With DFT (r2SCAN), we obtain for cubic Ca₃Ru₄Ga₄ (No. 217) a N(EF) of 0.31 per eV per atom.